| crystal | space group | system | theory | result |
|---|---|---|---|---|
| Mg2NiAl | P63/mmc | -1.5% axial strain in the [1-100] direction | PET-OMat-S (machine-learned potential) | energy relative to the unstrained cell 1.237 meV/atom; uniaxial stress, positive in tension -1.613 GPa |
| MgZnSSe | R3m | -2% equibiaxial strain in (10-10) | AM05 | energy relative to the unstrained cell 5.362 meV/atom; mean in-plane stress, positive in tension -1.879 GPa |
| TlGaF6 | R-3 | +3% equibiaxial strain in (0001) | r²SCAN | energy relative to the unstrained cell 1.016 meV/atom; mean in-plane stress, positive in tension 0.867 GPa |
| MgHfNi4 | F-43m | -2.4% equibiaxial strain in (001) | PET-MAD-S 1.6 (machine-learned potential) | energy relative to the unstrained cell 12.62 meV/atom; mean in-plane stress, positive in tension -6.808 GPa |
| monoclinic benzene (C6H6) | - | +1.5% equibiaxial strain in (001) | r2SCAN+D3(BJ) | energy relative to the unstrained cell 0.152 meV/atom; mean in-plane stress, positive in tension 0.185 GPa |
| AgTlO2 | R-3m | +1.2% equibiaxial strain in (11-20) | SevenNet-l3i5 (machine-learned potential) | energy relative to the unstrained cell 2.463 meV/atom; mean in-plane stress, positive in tension 1.924 GPa |
| TaCo2 | Fd-3m | -0.75% equibiaxial strain in (001) | PET-OMat-S (machine-learned potential) | energy relative to the unstrained cell 1.629 meV/atom; mean in-plane stress, positive in tension -2.795 GPa |
| hexagonal HfB2 | - | +3% axial strain in the [0001] direction | CHGNet 0.3.0 (machine-learned potential) | energy relative to the unstrained cell 6.262 meV/atom; uniaxial stress, positive in tension 6.358 GPa |
| Hg2Be3Se3Te2 | Cm | +1% uniaxial strain along [010] | SevenNet-0 (machine-learned potential) | energy relative to the unstrained cell 0.356 meV/atom; uniaxial stress, positive in tension 0.472 GPa |
| Pb2Mg2SSe3 | P4mm | -1.5% biaxial strain in the (110) plane | LDA | energy relative to the unstrained cell 5.775 meV/atom; mean in-plane stress, positive in tension -2.683 GPa; hole mass (harmonic mean over directions) 0.402 m_e |
| HfNbCoSi2 | C2/m | +1.5% equibiaxial strain in (010) | PET-OMat-S (machine-learned potential) | energy relative to the unstrained cell 5.438 meV/atom; mean in-plane stress, positive in tension 3.839 GPa |
| Y2ScAlN4 | C2/m | +2% uniaxial strain along [010], other dimensions held | PBEsol | energy relative to the unstrained cell 5.197 meV/atom; uniaxial stress, positive in tension 6.848 GPa |